TiPBr in P3m1, sheet, 2 layers by HSE06 (remark: doubtful) → ionization energy 5.3 eV